Calculations on TaHS2 [R3m] with r²SCAN+rVV10 yield an in-plane (ab) hole effective mass of 0.68 m0 and an effective hole mass along the crystallographic c axis of 1.6 m0.
With r²SCAN+U+rVV10, we obtain for KMn2SnBr8 [P-3] an in-plane (ab) hole effective mass of 9.9 m0 and an effective hole mass along the crystallographic c axis of 3.1 m0.
With r²SCAN+U, we obtain for ZnNiFeF6 [P42nm] an in-plane (ab) hole effective mass of 38 m0 and an effective hole mass along the crystallographic c axis of 10 m0.
Calculations on Cs2MgPu2Se6 [C2/m] with r²SCAN+rVV10 yield a hole effective mass at 3° from the a axis of 1.5 m0, a hole effective mass along the b axis of 4.4 m0 and a hole effective mass at 3 degrees from the direction perpendicular to the ab plane of 20 m0.
With r²SCAN+rVV10, we obtain for Cs4Rb2BiAs [P-6m2] an in-plane (ab) hole effective mass of 1.8 m0 and an effective hole mass along the crystallographic c axis of 1.9 m0.
With r²SCAN+U, we obtain for Tm3U2O10 [C2/m] a hole effective mass at 3 degrees from the direction perpendicular to the ab plane of 4.6 m0 and a hole effective mass along the b axis of 8.3 m0.
With r²SCAN+U, we obtain for CaGe2VO6 [C2/c] a hole effective mass at 3° from [10−1] of 45 m0.
With r2SCAN, we obtain for TlAg2GaF6 [R-3] an in-plane (ab) hole effective mass of 33 m0 and an effective hole mass along the crystallographic c axis of 36 m0.
Calculations on ScSb3Te6 [R-3m] with r²SCAN+rVV10 yield an in-plane (ab) hole effective mass of 0.46 m0 and an effective hole mass along the crystallographic c axis of 0.79 m0.
With r2SCAN, we obtain for La4MgSi3O13 [P63] an effective hole mass along the crystallographic c axis of 2.1 m0.
With r²SCAN+rVV10, we obtain for LiBaTmCl6 [P-31c] an in-plane (ab) hole effective mass of 11 m0 and an effective hole mass along the crystallographic c axis of 5.5 m0.
With r²SCAN+rVV10, we obtain for tribarium diarsenide [I-42d] an in-plane (ab) hole effective mass of 0.68 m0 and an effective hole mass along the crystallographic c axis of 1.7 m0.